Computed values

| compound | space group | case | method | remark | result |
|---|---|---|---|---|---|
| AuSb$_2$ | P$\bar{3}$m1 | 197Au Mössbauer spectrum | r²SCAN+rVV10 | - | Au quadrupole splitting 0.43 mm/s; EFG tensor eigenvalue V$_{zz}$ for Au 4.03 ×10²¹ V/m²; asymmetry parameter of the electric field gradient at Au 0.00 |
| Tc$_2$OsO$_8$ | P$\bar{3}$m1 | - | r²SCAN+rVV10 | - | EFG tensor eigenvalue V$_{zz}$ for Os -3.52 ×10²¹ V/m²; asymmetry parameter of the electric field gradient at Os 0.00; absolute value of the nuclear quadrupole coupling constant of osmium 73.2 MHz; highest Os NQR frequency 36.6 MHz |
| In$_2$SrP$_2$ | P6$_3$/mmc | - | r²SCAN with spin–orbit coupling | The undoped crystal's own electrons and holes change the coefficient by 10 μV/K or more up to 10¹⁸ per cm³ at 900 K, and the second set's often at heavier doping and lower temperature too. Those values hang on the gap, and on giving electrons and holes the same relaxation time. r2SCAN usually makes a gap too narrow. HSE06 gives these bands a gap of 1.03 eV | undoped thermopower S at 900 K with relaxation time inversely proportional to the DOS -16 μV K⁻¹ |
| AlCo$_6$La$_{12}$ | Im$\bar{3}$ | - | r²SCAN with spin–orbit coupling | - | lanthanum orbital moment m$_{orb}$ for S ∥ c -0.012 μ_B; La orbital moment for magnetization along the a axis -0.007 μ_B; Co orbital moment for magnetization along the a axis 0.045 μ_B |
| B6As | R-3m | Se on As's site | DFT-HSE06 | further charges may be stable | trap level E$_t$ − E$_v$ (+1/0) 2.34 eV; trap depth E$_c$ − E$_t$ (+1/0) 1.07 eV |
| ScNiSi3 | Cmmm | electrons | r²SCAN with spin–orbit coupling | The undoped crystal's own electrons and holes change the coefficient by 10 μV/K or more up to 10²¹ per cm³ at 300 K, up to 10²¹ at 600 K and up to 10²¹ at 900 K, and the second set's often at heavier doping and lower temperature too. Those values, of which some even have their sign reversed, hang on the overlap, and on giving electrons and holes the same relaxation time | thermopower at 900 K for a doping level of 1e+18 cm⁻³ 9 μV K⁻¹; thermopower at 900 K for a doping level of 1e+19 cm⁻³ 9 μV K⁻¹; thermopower at 900 K for a doping level of 1e+20 cm⁻³ 9 μV K⁻¹ |
| IrRu$_2$Nb$_3$ | Cmmm | - | DFT-r2SCAN | - | EFG tensor eigenvalue V$_{zz}$ for Ir 5.50 ×10²¹ V/m²; asymmetry parameter of the electric field gradient at Ir 0.03; absolute value of the nuclear quadrupole coupling constant of iridium 109 MHz; highest Ir NQR frequency 54.3 MHz |
| Mg0.25Mn0.75Se | P63mc | random alloy | r²SCAN+rVV10 | - | E$_{mix}$ 5.6 meV per atom; solid-solution interaction parameter W 0.060 eV per shared site; net spin magnetization 0.00 μB/atom |
| PtIrVTa | Pmmm | - | DFT-r2SCAN | - | EFG tensor eigenvalue V$_{zz}$ for Ir -7.77 ×10²¹ V/m²; asymmetry parameter of the electric field gradient at Ir 0.04; absolute value of the nuclear quadrupole coupling constant of iridium 153 MHz; highest Ir NQR frequency 76.7 MHz |
| Ti$_2$O$_2$F$_3$ | Cc | - | r²SCAN+U | - | formation energy from the elements -3.50 eV/atom |
| InP$_{0.6875}$Sb$_{0.3125}$/In$_{0.9375}$Ga$_{0.0625}$As heterojunction, (001) orientation, at the in-plane lattice constant of GaSb | - | - | HSE06 with spin–orbit coupling | - | band offset CBM(second layer) − CBM(first layer) -0.426 eV; calculated band gap E$_g$ of the first layer 0.573 eV |
| IrCoAsO$_6$ | P$\bar{3}$1c | - | r²SCAN+U | - | absolute value of the nuclear quadrupole coupling constant of iridium 69.1 MHz; highest Ir NQR frequency 34.6 MHz |